Simulation summary

We ran r²SCAN + spin-orbit coupling + Boltzmann transport with a constant relaxation time on Sc2MgGa2 intermetallic (P4/mbm, No. 127) (relaxed using the r2SCAN functional) (remark: the same calculation in r2SCAN missed its lab check on Hall coefficients for a constant mean free path) and found that its normal Hall coefficient at 295 K (low field along a, negative for n-type conduction) is 2.73 ×10⁻¹⁰ m³/C, its ordinary part of the weak-field Hall coefficient at 295 K for H//c (R_H < 0 if electron-like) is -1.41 ×10⁻¹⁰ m³/C and its ordinary R_H at 295 K (low-field limit, directional average, negative if electron-like) is 1.35 ×10⁻¹⁰ m³/C.
When a C atom (bonded to H and 2 C, and to Si of the surface; one of 2 alike) of intact adsorbed benzotriazole on Si(100)-p(2×2) (clean, buckled dimers) (0.85 nm⁻² coverage) is calculated with r²SCAN+rVV10, the bond distance R(C–H) is 1.09 angstrom, the shortest C–C bond is 1.48 angstrom, the length of the longest carbon–carbon bond is 1.57 angstrom, the carbon–silicon bond distance to the surface is 2.04 angstrom and the vertical distance above the highest heavy atom of the adsorbate-free surface is 1.3 angstrom.
When CH3CH2OH(ads) → CH3CHOH(ads) + H(ads) on Mo(110) at a CH2CHCHCH2 precoverage of 1.8 nm⁻² (1.12 nm² of surface per periodic cell) is calculated with optB88-vdW//rev-vdW-DF2 (remark: the same calculation in rev-vdW-DF2 missed its lab check on clean surfaces' barriers; any barrier to entering the layer is left out), the saddle-point energy with respect to the gaseous reactant is -0.14 eV.
When the reaction HfCpN* → HfN* + (Cp)* on Hf/N-terminated HfN(100) is calculated with optB88-vdW//rev-vdW-DF2 (remark: this method puts whole depositions too far uphill; the program warned about an electronic state), the reaction energy at infinite separation of the adsorbed species is 0.46 eV.
When an ordered monolayer of the thiol C12H26S (R-SH → RS* + ½ H2, R = dodecyl) on clean Cu(100) single-crystal surface (molecular coverage 5.26 nm⁻², 2 per periodic cell) is calculated with r²SCAN+rVV10 on rev-vdW-DF2 geometries (remark: not checked against measurements; without the metal adatoms that real thiolates bind), the average reaction energy per adsorbate (uncoated surface and gas as reference, negative = favourable) is -2.64 eV.
When S substituting for O (S_O) in sapphire (aluminium oxide) (total spin moment of 0 μB in the +4 charge state and 1 μB in the +3 charge state) is calculated with DD-r²SCAN (remark: it has rearranged away from the named sites; one charge is never the lowest (negative U); an unsure charge correction), the transition level (4+/3+) above E_v is 4.69 eV and the transition level (4+/3+) below E_c is 5.46 eV.
When the dissociation of adsorbed C2H4 into adsorbed CH2CH and H on Ru(10-15) is calculated with optB88-vdW//rev-vdW-DF2 (remark: the same calculation in rev-vdW-DF2 missed its lab check), the transition-state energy relative to the adsorbed reactant is 0.54 eV and the saddle-point energy with respect to the gaseous reactant is -1.17 eV.
We ran transition-state theory on rev-vdW-DF2 on r²SCAN+rVV10 geometries on one H2O molecule in Si22C22O33H66 supercell representing low-k OSG (SiCOH) with one terminal methyl per Si (remark: not checked against measurements; the glass is a bond-switching model; may hold only below about 10^4 Pa; uncertain by an order of magnitude or more; a real film may be far more permeable; in some cells a lower path may be missing) and found that its log10 of the permeability coefficient in mol/(m·s·Pa) at infinite dilution and 25 °C, median over 5 simulation cells is -15.3.
When the reaction [C4H9O3P]H* + MoF6 → [C4H9O3P]MoF5* + HF at a full inhibitor layer of butylphosphonic acid (bound by BuPO3H2 + OH* → PC4H10O3* + H2O; 3.4 per nm²) on amorphous SiO2 surface with an OH density of 4.1 nm⁻² (cell footprint 1.45 nm²) is calculated with rev-vdW-DF2//r²SCAN+rVV10 (remark: not checked against measurements; from a constrained structure, not a true saddle; one patch of a glass that a learned potential made; the products lie above the transition state; the slab has a lower form; the top may be a constrained point on the way into the layer), the TS energy relative to separated reactants is 0.27 eV.
When an O atom (bonded to 2 In and 2 Zn at 1.95 to 2.18 Å) in amorphous 3:1:1 indium-gallium-zinc oxide (pristine, quenched model 3) is calculated with r²SCAN with semicore states (remark: such values missed their lab check; a learned potential made the glass), the nuclear quadrupole coupling constant C_Q of ¹⁷O is -2.11 MHz.
When gaseous Ru(allyl)Br(CO)3 (name: (allyl)bromotricarbonylruthenium) is calculated with ωB97M-V//ωB97X-D3(BJ), the root-mean-square radius of the orbital occupied by the excess electron in the rearranged anion is 2.0 angstrom.
When EtOH adsorbed on β-Si3N4(0001) with 6.0 OH and 6.0 NH per nm² (not dissociated, surface concentration 0.67E14 cm-2) is calculated with r²SCAN+rVV10 (remark: the surface is metastable, as it has a lower form), the Bader charge on the adsorbate (net, positive for electron loss) is 0.04 e and the VL shift upon adsorption is -0.70 eV.
We ran ωB97M-V//ωB97X-D3(BJ) on gaseous AlMe2Br (name: bromodimethylaluminium) and found that its C 2p component of the MO emptied upon vertical ionization is 49 %, its Br 4p component of the MO emptied upon vertical ionization is 41 % and its root-mean-square radius of the orbital emptied on vertical ionisation is 2.2 angstrom.
We ran rev-vdW-DF2 on the band of the Mo-N stretch of NH bonded to Al and Mo (mixed with the Al-N stretch of NH bonded to Al and Mo; bend of NH bonded to Al and Mo; one mode per cell) at the reacting site after the step N-H* + MoO2Cl2 → N-MoO2Cl* + HCl on AlN(10-10) with all Al on-top sites singly occupied by NH2 and all N on-top sites by H (cell covering 0.9 square nanometres) (remark: the product may have lower forms) and found that its harmonic frequency ω is 790 cm-1.
We ran HSE06 on r²SCAN+rVV10 geometries on ZrO2:Mg (Pca2₁, 6.25% cation-site substitution, 3.12% of O sites vacant for charge balance) (fully relaxed at zero stress, one Zr30Mg2O62 special quasirandom structure, uniform switching path that exchanges the polar and spacer layers) and found that its computed band gap (at the transition state) is 5.2 eV.
We ran PBEsol ΔSCF on HSE06 geometries on an O atom (bonded to 3 Al at 1.74 to 1.91 Å; 1.7 Å into the amorphous Al2O3 from the interface) in a stack of Al2O3 on the In-terminated InP(001) surface (remark: atoms' shifts narrowly missed their lab check; one small model of the interface) and found that its O 1s core-level shift with respect to the mean binding energy in the a-Al2O3 interior is -0.92 eV, its initial-state O 1s CLS (vs. a-Al2O3 interior average) is -0.75 eV and its O 1s binding-energy shift due to final-state effects (reference: average line inside the amorphous Al2O3 film) is -0.17 eV.
When gaseous InH3(CO) (name: carbonyltrihydridoindium) is calculated with r²SCAN-D4//ωB97X-D3(BJ) (remark: not checked against measurements), the IE_v is 9.99 eV, the adiabatic ionization energy (AIE) with the cation as a loose complex of fragments is 9.18 eV, the AEA is 0.86 eV and the vertical detachment energy of the anion is 1.61 eV.
We ran PBEsol on r²SCAN+rVV10 geometries on (Bi, H) co-doped anatase TiO2 (1 Bi_Ti + 1 H_i in 8 f.u.) (space group P1, fully optimized lattice, most stable atomic arrangement found, axes referred to ideal anatase with a ≤ b) (remark: this method missed its lab check) and found that its electronic contribution to the permittivity along a is 6.29, its high-frequency dielectric constant along b is 6.70 and its electronic (ion-clamped) permittivity along c is 6.24.
We ran r²SCAN-D4//ωB97X-D3(BJ) on the gas-phase dissociative electron attachment e⁻ + MeCpH → MeCp + H⁻ (parent molecule: 1-methylcyclopentadiene) (remark: not checked against measurements) and found that its 0 K thermochemical limit for the reaction is 2.51 eV.
We ran HSE06 on r²SCAN+rVV10 geometries on AlN with 8.33% cation-site Y doping in the layered-hexagonal (h-BN-type) phase, layers held planar (fully relaxed Al44Y4N48 supercell, one special quasi-random structure) (remark: not checked against measurements) and found that its ΔE_v relative to wurtzite (anion alignment) is 1.03 eV and its CBO with respect to the wurtzite phase (anion-aligned, positive if higher than in wurtzite) is 0.16 eV.
When the etch step *HfF5 + *O + HF(g) + HF(g) → *HfF5-F + *O-H + HF(g) (HF splitting its H-F bond over HfF5 and O, with a second HF as the proton's relay) on surface-fluorinated monoclinic HfO2(-111) (F coverage: 18.3 atoms/nm²) (simulation cell with a 1.31 nm² cross-section parallel to the surface) is calculated with r²SCAN+rVV10 (remark: other bonds change too; the product isn't quite the equation's; the surface is metastable, as it has a lower form), the change in zero-point energy from the separated reactants to the separated products is 0.12 eV.
When an In atom (bonded to 6 O; to 5 O without the defect; 2.73 Å from the defect) at interstitial H (charge -1; as a hydroxyl; nearest metals Zn at 2.5 Å, In at 2.7 Å, Zn at 2.7 Å, In at 3.0 Å and Ga at 3.1 Å) in amorphous 2:2:1 indium-gallium-zinc oxide is calculated with r2SCAN (remark: not checked against measurements; a learned potential made the glass; metals trap two of the electrons, and in HSE06 such forms are almost never as stable as charge +1; without the cell's charged background, about 0.2 eV higher per unit of positive charge; with the core hole its sign may differ), the ΔE_B(In 1s, initial state) with respect to the pristine-film In average is -0.16 eV and the In 1s BE shift (initial state only, same atom, defective minus pristine) is 0.21 eV.
We ran HSE06 on Al on Hf's site in HfZrO4 (Pc) (polar orthorhombic phase, Hf and Zr in alternate (001) planes, charge 0, spin 1/2, about C1 symmetry, nucleus: O with 2 Hf at 2.01 to 2.23 Å and 1 Zr at 2.17 Å, 2.67 Å from the atom with the most spin) (remark: a lower, rearranged state exists) and found that its atomic p spin population ρ_p (PAW sphere) is 0.049 electrons.
We ran scalar-relativistic r²SCAN on an isolated neutral Ta–Bi atom pair (spin-polarized (unrestricted), lowest state found) and found that its number of spin-up minus spin-down electrons with the atoms 1 Å apart is 0.00, its number of spin-up minus spin-down electrons with the atoms 1.1 Å apart is 0.00, its number of spin-up minus spin-down electrons with the atoms 1.2 Å apart is 2, its number of spin-up minus spin-down electrons with the atoms 1.3 Å apart is 2, its number of spin-up minus spin-down electrons with the atoms 1.4 Å apart is 2 and its number of spin-up minus spin-down electrons with the atoms 1.8 Å apart is 2.
We ran transition-state theory on optB88-vdW//r²SCAN+rVV10 on tetrakis(dimethylamido)hafnium adsorbed on a full inhibitor layer of trichloro(propyl)silane (bound by Si(nPr)Cl3 → SiC3H7* + 3 Cl*; 1.3 per nm²), less one molecule per cell, on clean (110) facet of W (supercell area 1.48 nm², p_gas = 10 Pa) (remark: not checked against measurements; the inhibitors move aside, over an unknown barrier; with estimated vibrations) and found that its log10(equilibrium coverage) of the molecularly adsorbed species at 250 °C, as a fraction of sites and with reactions neglected is 0.0.
We ran r2SCAN on the body-centred cubic Mo(110) / melt-quenched W2N / body-centred cubic Mo(110) structure with a W2N thickness near 10 Å (lowest-energy structure of 3 small-cell samples, stack written from bottom to top, close-packed directions parallel) (remark: this method missed its lab check; a learned potential made the glass; the film has reacted with the leads) and found that its W_sep,rigid at the weakest cut is 5.06 J m-2, its relaxed work of separation at the weakest rigid cut is 3.84 J m-2, its unrelaxed work of separation of the lower Mo/W2N interface is 5.16 J m-2 and its rigid W_sep between the W2N and the upper Mo is 5.69 J m-2.
We ran r²SCAN+rVV10 on the band of the O-H stretch of OH bonded to three Zn (2 modes per cell) at the reacting site before the step O-H* + SiMe3(NMe2) → O-SiMe3* + HNMe2 on hydroxyl-covered wurtzite-type ZnO(0001) with 5.6 bridged OH groups per nm² (cell covering 1.1 square nanometres) (remark: the slab has an unscreened polarization field) and found that its average length of the stretching bonds is 0.961 angstrom and its k_∥ (Cartesian, interatomic, along the bond) is 50.1 eV/Å².
We ran rev-vdW-DF2//r²SCAN+rVV10 on adsorbed NH3 on an unsupported WS2 monolayer (not dissociated, surface concentration 0.72E14 cm-2) (remark: not checked against measurements) and found that its energy of adsorption, negative when adsorption is favorable is -0.16 eV.
We ran PBEsol on the Σ83 (735)[11-2] symmetric tilt grain boundary in fluorite CoSi2 (remark: not checked against measurements; may include another fault beside the boundary; a lower structure may exist; may depend on the cell's size) and found that its grain boundary energy is 1.132 J m-2.
We ran ωB97M-V/SMD//B3LYP-D4 on the intermediate in the aqueous cleavage of the Si-C bond of Si(CH3)3-CH3 (a cluster model of a low-k organosilicate) by HF (3 further explicit waters, etchant at 1 mol/L, direct path with no adduct; at this point: with the bond whole) and found that its Wiberg bond index of the Si–C bond to the leaving group is 0.17, its IAO-derived charge of the silicon center is 1.56 e and its IAO partial charge of the leaving carbon atom is -0.67 e.
We ran ωB97X-D3(BJ) on the transition state for the gas-phase protolysis reaction SiH2I2 + HCl → SiH2ClI + HI (singlet pathway) and found that its breaking Si–I bond length is 2.70 angstrom, its order of the breaking silicon-iodine bond from Mayer analysis is 0.77, its breaking H–Cl bond length is 1.35 angstrom, its order of the breaking hydrogen-chlorine bond from Mayer analysis is 0.78, its length of the developing silicon–chlorine bond is 2.36 angstrom and its Mayer bond order of the incipient Si···Cl bond is 0.62.
We ran PBEsol on rescaled r²SCAN geometries on Ar at a vacancy trap on the Ru sublattice of ruthenium monoaluminide (Pm-3m, No. 221) (Ar coordinated by 8 Al and 6 Ru, vacancy formation energy included, Ar referenced to Ar gas and removed Ru to elemental Ru) (remark: not checked against measurements) and found that its solution energy without ZPE correction is 7.13 eV and its heat of solution with the ZPE correction calculated in r2SCAN is 7.16 eV.